{"compound": "KAlSb4", "space_group": "Pnma", "system": "temperature: 300", "method": "Boltzmann equation in r2SCAN+rVV10", "mean lattice thermal conductivity at 300 K by the Boltzmann equation in r2SCAN [W/(m K)]": 1.59, "lattice thermal conductivity in its worst direction at 300 K by the Boltzmann equation in r2SCAN [W/(m K)]": 0.79, "ratio of the best direction's lattice thermal conductivity to the worst's at 300 K by the Boltzmann equation in r2SCAN": 4.03, "mean width of the phonons, as a share of their frequency, at 300 K by the Boltzmann equation in r2SCAN [%]": 1.50, "share of the lattice thermal conductivity that is tunnelling between modes at 300 K by the Boltzmann equation in r2SCAN [%]": 5.02}
{"compound": "monoclinic Ta₂SiTe₄", "space_group": "No. 14", "system": "temperature: 300", "method": "Boltzmann equation in r2SCAN+rVV10", "mean lattice thermal conductivity at 300 K by the Boltzmann equation in r2SCAN [W/(m K)]": 12.19, "lattice thermal conductivity in r2SCAN with dispersion forces at 300 K in the worst direction [W/(m K)]": 1.35, "ratio of the best direction's lattice thermal conductivity to the worst's at 300 K by the Boltzmann equation in r2SCAN": 13.61, "mean width of the phonons, as a share of their frequency, in r2SCAN with dispersion forces at 300 K [%]": 0.5, "share of the lattice thermal conductivity that is tunnelling between modes at 300 K by the Boltzmann equation in r2SCAN [%]": 0.72}
{"compound": "sulvanite-type copper tantalum telluride", "system": "temperature: 300", "method": "Boltzmann equation in r2SCAN", "mean lattice thermal conductivity at 300 K by the Boltzmann equation in r2SCAN [W/(m K)]": 4.42, "lattice thermal conductivity in its worst direction at 300 K by the Boltzmann equation in r2SCAN [W/(m K)]": 4.42, "ratio of the best direction's lattice thermal conductivity to the worst's at 300 K by the Boltzmann equation in r2SCAN": 1.00, "mean width of the phonons, as a share of their frequency, at 300 K by the Boltzmann equation in r2SCAN [%]": 1.27, "share of the lattice thermal conductivity that is tunnelling between modes at 300 K by the Boltzmann equation in r2SCAN [%]": 0.98}
{"compound": "GaAlSnO5", "space_group": "Cm", "system": "temperature: 300, grain: 20", "method": "Boltzmann equation in r2SCAN", "mean lattice thermal conductivity at 300 K by the Boltzmann equation in r2SCAN [W/(m K)]": 18.48, "lattice thermal conductivity in its worst direction at 300 K by the Boltzmann equation in r2SCAN [W/(m K)]": 8.12, "ratio of the best direction's lattice thermal conductivity to the worst's at 300 K by the Boltzmann equation in r2SCAN": 3.85, "mean width of the phonons, as a share of their frequency, at 300 K by the Boltzmann equation in r2SCAN [%]": 1.17, "share of the lattice thermal conductivity that is tunnelling between modes at 300 K by the Boltzmann equation in r2SCAN [%]": 1.13, "mean lattice thermal conductivity in r2SCAN at 300 K in grains of 20 nm [W/(m K)]": 6.5}